Computed values

With r2SCAN+rVV10, we obtain for In3SnSe4 (indium tin selenide) [I4/mmm] a stiffness coefficient c11 of 97.8 GPa, a stiffness coefficient c12 of 39.7 GPa, a stiffness coefficient c13 of 41.4 GPa, a stiffness coefficient c33 of 89.9 GPa, a stiffness coefficient c44 of 13.6 GPa and a stiffness coefficient c66 of 14.7 GPa.